compound & symmetry & system & functional & remark & result \\
\hline
orthorhombic ordered Cd0.5Zn0.5O & Pna21 & substitutional F on the O site (FO), Wyckoff position 4a (0.06, 0.61, 0.36) & r2SCAN with HSE06 band edges & - & transition level above valence band (+1/0) 1.58 eV; transition level below conduction band (+1/0) 0.02 eV \\
Ba5P5I3 & C2/m & (001) surface, ending in I over Ba, P and P & r2SCAN+rVV10 & - & tensile surface stress averaged over directions 0.0 N/m \\
scheelite-type O4RbRe(1 0 1) & - & top layer O, then O, Re and O, from the bulk band edges & r2SCAN & - & electron affinity 4.3 eV \\
rhombohedral ordered LiTa0.75Nb0.25O3 & R3 & missing O atom (VO), 9b (0.05 0.34 0.61), allowed μi giving the lowest defect E_form & r2SCAN with HSE06 band edges & further charges may be stable & formation energy with Fermi level in mid gap -0.24 eV \\
rhombohedral K3Mn2O8(01-12) & R-3m & top layer O, then K & r2SCAN & - & surface energy 0.3 J/m2 \\
tetragonal AgMg3Sr4(0 0 1) & P4/mmm & top layer Mg, then Sr, Mg, Sr and Mg & r2SCAN & - & work function 3.3 eV \\
monoclinic AlGePSr2 & P21/m & missing Sr atom (VSr), 2e site (0.18, 0.25, 0.4) & DD-RSH-CAM & - & transition level above valence band (0/-2) 0.28 eV; transition level below conduction band (0/-2) 0.38 eV \\
tetragonal BrNTh & P4/nmm & native Br interstitial (Br_i), growth conditions most conducive to defect formation & r2SCAN+rVV10 with HSE06 band edges & - & formation energy with Fermi level in mid gap 3.88 eV \\
hexagonal SSb3Sc5 & P63/mcm & neutral missing S atom (VS), S-rich regime & r2SCAN & - & unrelaxed formation energy 3.67 eV; change of net moment 0.0 μB \\
SeZn & - & vacancy-mediated Mg diffusion on the Zn sublattice, q = -2 & r2SCAN & - & migration barrier (in all three dimensions) 1.34 eV; top of the highest hop in which the guest moves 0.72 eV \\
Li4TaNb3O12 & R3 & Ta vacancy & HSE06 & - & transition level above valence band (0/-5) 2.47 eV; transition level below conduction band (0/-5) 2.65 eV \\
monoclinic ordered ZnGeAs0.5P1.5(1 1 -1) & C2 & top layer ZnGeP2, then ZnGeAsP and, on the other side, top layer ZnGeAsP, then ZnGeP2 & r2SCAN & - & mean surface energy 0.85 J/m²; empty surface states below conduction bottom 0.76 eV; mean tensile surface stress averaged over directions 0.7 N/m \\